Relaxed structures from a DFT study of Ti(C5Me5)(OMe)3 adsorbed on hydroxylated α-Al2O3(0001), with 15.3 bridging OH per nm²

They can include metastable forms and reference structures, such as a clean host or a free molecule. Learned potentials proposed many of the starting structures, and made any amorphous part.

A slab (Al49C13H45O87Ti), relaxed in r2SCAN+rVV10 with the first 35 atoms held:
195
Lattice="12.5758 0 0 -6.2879 10.891 0 0 0 31" pbc="T T F"
Al 0.001 0 5
Al 8.085 1.556 5
Al 3.594 3.112 5
Al -0.897 4.668 5
Al 7.187 6.224 5
Al 2.696 7.78 5
Al -1.796 9.335 5
O 11.002 0.59 5.137
O 1.299 1.069 5.137
O 3.871 1.453 5.137
O 6.511 2.146 5.137
O 9.383 2.625 5.137
O -0.621 3.009 5.137
O 2.019 3.702 5.137
O 4.892 4.181 5.137
O 7.464 4.565 5.137
O -2.472 5.258 5.137
O 0.401 5.737 5.137
O 2.972 6.121 5.137
O 5.612 6.814 5.137
O -4.091 7.293 5.137
O -1.519 7.677 5.137
O 1.121 8.369 5.137
O 3.994 8.848 5.137
O 6.565 9.233 5.137
O -3.37 9.925 5.137
O -0.498 10.404 5.137
O 2.074 10.789 5.137
Al 5.391 1.038 6.002
Al 0.899 2.594 6.002
Al 8.984 4.149 6.002
Al 4.492 5.705 6.002
Al 0.001 7.261 6.002
Al -4.49 8.817 6.002
Al 3.594 10.373 6.002
Al 2.697 0.519 6.281
Al 10.78 2.076 6.281
Al 6.288 3.631 6.282
Al 1.798 5.185 6.281
Al -2.693 6.742 6.281
Al 5.39 8.299 6.281
Al 0.898 9.855 6.281
O 4.277 0.063 7.28
O 6.791 0.561 7.282
O 9.595 0.933 7.281
O -0.214 1.619 7.276
O 2.302 2.112 7.274
O 5.107 2.489 7.281
O 7.865 3.183 7.283
O 10.38 3.671 7.273
O 0.618 4.044 7.276
O 3.379 4.735 7.28
O 5.889 5.231 7.28
O 8.698 5.603 7.279
O -1.11 6.285 7.28
O 1.401 6.78 7.282
O 4.204 7.158 7.282
O 6.969 7.847 7.284
O -3.089 8.335 7.277
O -0.282 8.709 7.28
O 2.476 9.404 7.281
O 4.992 9.895 7.279
O -4.773 10.264 7.278
Al 0.004 0.001 8.147
Al 2.692 7.785 8.15
Al 8.083 1.563 8.16
Al 3.595 3.11 8.157
Al -0.896 4.659 8.15
Al 7.187 6.226 8.152
Al -1.793 9.333 8.152
Al 5.394 1.037 8.613
Al 0.906 2.587 8.608
Al 8.978 4.156 8.611
Al 4.488 5.706 8.61
Al 0.005 7.25 8.61
Al -4.489 8.818 8.61
Al 3.59 10.383 8.607
O -0.622 3.225 9.442
O 8.365 0.126 9.477
O 11.185 0.484 9.47
O 1.125 0.952 9.454
O 3.878 1.659 9.469
O 6.696 2.038 9.477
O 9.196 2.524 9.454
O 2.217 3.575 9.454
O 4.703 4.08 9.47
O 7.457 4.811 9.467
O -2.285 5.142 9.462
O 0.218 5.62 9.477
O 2.967 6.332 9.477
O 5.788 6.718 9.473
O 8.305 7.191 9.466
O -1.511 7.876 9.467
O 1.304 8.25 9.473
O 3.798 8.748 9.459
O 6.563 9.466 9.466
O -3.181 9.79 9.472
O -0.678 10.293 9.464
Al 2.712 0.49 10.404
Al 10.785 2.092 10.384
Al 6.291 3.657 10.38
Al 1.803 5.152 10.387
Al -2.686 6.719 10.388
Al 5.38 8.329 10.373
Al 0.909 9.874 10.382
Al 0.009 0.036 10.713
Al 8.104 1.599 10.742
Al 3.589 3.076 10.737
Al -0.908 4.65 10.727
Al 7.176 6.287 10.724
Al 2.69 7.764 10.716
Al -1.788 9.299 10.722
O 0.64 4.226 11.547
H 4.906 0.417 11.645
O 6.908 0.516 11.612
O 9.632 1.224 11.64
O -0.393 1.56 11.604
O 2.447 1.971 11.579
H 0.372 2.16 11.592
O 5.144 2.805 11.633
O 7.67 3.147 11.592
O 10.508 3.564 11.557
H 8.428 3.754 11.632
O 3.159 4.619 11.622
H 4.01 5.075 11.644
O 5.974 5.212 11.605
O 8.695 5.775 11.574
O -1.326 6.159 11.65
O 1.504 6.693 11.613
O 4.227 7.466 11.631
O 6.761 7.822 11.605
O -2.908 8.186 11.622
O -0.238 9.006 11.629
O 2.265 9.296 11.614
O 5.071 9.86 11.583
O -4.774 10.436 11.602
O -2.212 10.819 11.607
H -0.484 6.629 11.661
H 7.497 8.456 11.651
H 3.124 9.729 11.673
H 10.029 0.366 11.815
H 5.57 1.993 11.921
H 4.662 6.646 11.883
H 0.198 8.191 11.891
H 7.199 0.143 12.45
H -1.842 3.228 12.425
H 6.253 4.812 12.434
H -2.493 7.907 12.442
H 5.347 9.459 12.413
H 2.61 1.747 12.505
H 0.873 4.044 12.465
H 8.856 6.037 12.48
H 1.839 6.391 12.461
H -4.654 10.793 12.491
H 11.718 0.286 13.717
H 10.573 2.098 13.998
H 2.609 5.275 14.025
H -2.902 10.092 13.964
O 2.285 0.924 14.225
H 4.336 0.65 14.309
O 1.292 3.728 14.327
H 0.909 5.752 14.338
H -1.3 3.691 14.364
H 6.461 9.981 14.503
C 3.41 0.12 14.553
C 1.707 5.048 14.606
C 5.643 10.686 14.668
C 10.853 2.781 14.802
H 4.759 10.11 14.959
H 9.933 3.07 15.32
Ti 1.609 2.233 15.374
H -2.869 10.761 15.619
C -0.29 0.806 15.703
C -0.763 2.143 15.746
H 1.939 5.185 15.667
O 3.113 2.697 16.23
H -4.862 9.591 16.311
H -0.664 4.821 16.422
H 5.113 2.97 16.521
C 0.583 0.611 16.811
C -0.168 2.784 16.867
C 4.219 2.669 17.076
C -5.047 10.216 17.185
C -0.411 4.197 17.28
H 4.385 1.661 17.474
C 0.652 1.833 17.532
H -4.094 10.372 17.694
H 0.46 4.638 17.769
H 4.086 3.356 17.919
H 6.893 9.638 17.865
H -1.244 4.262 17.987
C 1.4 2.07 18.8
H 2.266 1.413 18.891
H 1.753 3.099 18.873
H 0.758 1.883 19.668

A slab (Al49C13H45O87Ti), relaxed in r2SCAN+rVV10 with the first 35 atoms held:
195
Lattice="12.5758 0 0 -6.2879 10.891 0 0 0 31" pbc="T T F"
Al 0.001 0 5
Al 8.085 1.556 5
Al 3.594 3.112 5
Al -0.897 4.668 5
Al 7.187 6.224 5
Al 2.696 7.78 5
Al -1.796 9.335 5
O 11.002 0.59 5.137
O 1.299 1.069 5.137
O 3.871 1.453 5.137
O 6.511 2.146 5.137
O 9.383 2.625 5.137
O -0.621 3.009 5.137
O 2.019 3.702 5.137
O 4.892 4.181 5.137
O 7.464 4.565 5.137
O -2.472 5.258 5.137
O 0.401 5.737 5.137
O 2.972 6.121 5.137
O 5.612 6.814 5.137
O -4.091 7.293 5.137
O -1.519 7.677 5.137
O 1.121 8.369 5.137
O 3.994 8.848 5.137
O 6.565 9.233 5.137
O -3.37 9.925 5.137
O -0.498 10.404 5.137
O 2.074 10.789 5.137
Al 5.391 1.038 6.002
Al 0.899 2.594 6.002
Al 8.984 4.149 6.002
Al 4.492 5.705 6.002
Al 0.001 7.261 6.002
Al -4.49 8.817 6.002
Al 3.594 10.373 6.002
Al 2.697 0.519 6.28
Al 10.78 2.076 6.281
Al 6.288 3.632 6.281
Al 1.797 5.186 6.281
Al -2.693 6.742 6.281
Al 5.389 8.299 6.281
Al 0.898 9.855 6.281
O 4.278 0.063 7.28
O 6.791 0.561 7.282
O 9.595 0.934 7.28
O -0.213 1.618 7.278
O 2.302 2.112 7.275
O 5.106 2.49 7.281
O 7.865 3.182 7.282
O 10.381 3.671 7.273
O 0.618 4.043 7.277
O 3.377 4.735 7.281
O 5.888 5.23 7.279
O 8.698 5.603 7.277
O -1.11 6.285 7.279
O 1.402 6.781 7.281
O 4.203 7.158 7.284
O 6.97 7.847 7.282
O -3.088 8.336 7.277
O -0.281 8.71 7.28
O 2.476 9.405 7.281
O 4.992 9.895 7.278
O -4.772 10.265 7.279
Al 0.003 -0.001 8.146
Al 7.186 6.225 8.148
Al 8.084 1.564 8.16
Al 3.594 3.112 8.153
Al -0.895 4.661 8.152
Al 2.691 7.785 8.154
Al -1.791 9.332 8.152
Al 5.396 1.037 8.611
Al 0.905 2.588 8.61
Al 8.979 4.156 8.61
Al 4.484 5.709 8.613
Al 0.006 7.247 8.611
Al -4.488 8.818 8.61
Al 3.59 10.383 8.607
O -0.624 3.225 9.444
O 8.362 0.128 9.474
O 11.186 0.483 9.468
O 1.132 0.953 9.457
O 3.881 1.657 9.47
O 6.693 2.04 9.478
O 9.195 2.523 9.454
O 2.214 3.571 9.463
O 4.702 4.079 9.468
O 7.458 4.811 9.461
O -2.285 5.141 9.462
O 0.216 5.62 9.474
O 2.966 6.329 9.485
O 5.788 6.719 9.469
O 8.308 7.192 9.464
O -1.509 7.877 9.467
O 1.305 8.252 9.469
O 3.799 8.749 9.461
O 6.562 9.466 9.463
O -3.173 9.791 9.469
O -0.681 10.296 9.468
Al 2.721 0.486 10.391
Al 10.782 2.089 10.386
Al 6.291 3.663 10.379
Al 1.793 5.155 10.413
Al -2.681 6.718 10.391
Al 5.38 8.33 10.375
Al 0.91 9.873 10.377
Al 0.007 0.04 10.711
Al 8.101 1.599 10.741
Al 3.589 3.083 10.724
Al -0.911 4.648 10.727
Al 7.179 6.287 10.716
Al 2.686 7.756 10.725
Al -1.784 9.296 10.726
O 0.63 4.203 11.55
O 6.9 0.517 11.61
O 9.627 1.229 11.637
O -0.386 1.564 11.589
O 2.464 1.958 11.599
H 0.354 2.195 11.585
O 5.138 2.797 11.64
O 7.666 3.148 11.589
O 10.502 3.563 11.562
H 8.426 3.752 11.629
O 3.149 4.602 11.633
O 5.983 5.208 11.592
O 8.695 5.773 11.57
O 1.501 6.689 11.617
O 4.232 7.47 11.631
O 6.764 7.818 11.601
O -2.91 8.184 11.617
H 7.505 8.446 11.632
O -0.23 9 11.624
O 2.277 9.309 11.602
H 3.136 9.748 11.62
O 5.081 9.87 11.598
O -4.763 10.41 11.565
O -2.221 10.806 11.64
H 4.904 0.39 11.698
H 3.98 5.087 11.677
O -1.328 6.153 11.652
H -0.479 6.61 11.69
H 0.193 8.162 11.835
H 10.033 0.395 11.886
H 5.577 1.971 11.867
H 4.662 6.646 11.877
H 10.696 3.227 12.438
H 6.284 4.829 12.423
H 5.354 9.468 12.428
H 7.189 0.154 12.453
H 2.79 1.746 12.476
H 0.802 4.217 12.504
H 8.863 6.026 12.477
H 1.759 6.461 12.528
H -2.514 7.924 12.452
H -4.588 10.659 12.472
H -0.368 2.274 13.743
H 4.716 4.287 13.748
H 1.709 8.536 13.754
H 4.506 6.01 14.068
H 3.94 2.421 14.225
O 0.834 3.843 14.313
O 1.821 6.59 14.4
C 4.769 5.051 14.523
C -0.192 2.92 14.609
H 0.242 7.924 14.561
C 1.338 7.91 14.57
H 2.386 1.846 14.839
H -1.12 3.447 14.869
H 5.808 5.125 14.864
C 3.362 2.24 15.133
H 0.079 2.283 15.461
Ti 1.52 5.116 15.469
H 1.682 8.329 15.523
H 3.878 1.46 15.701
C 3.864 4.734 15.662
H 4.034 7.527 15.795
C 3.231 3.491 15.937
O 0.027 5.575 16.359
C 3.499 5.653 16.685
C 3.989 7.058 16.78
H -1.916 5.898 16.89
C 2.458 3.65 17.12
H 1.631 1.674 17.21
H 4.999 7.089 17.202
C -0.942 5.702 17.35
H 3.351 7.67 17.42
C 2.632 4.984 17.584
C 1.653 2.59 17.8
H -1.024 4.785 17.944
H 0.617 2.896 17.974
H -0.708 6.531 18.026
H 1.752 6.594 18.712
H 2.079 2.34 18.777
C 2.056 5.553 18.837
H 1.185 4.989 19.17
H 2.791 5.527 19.648
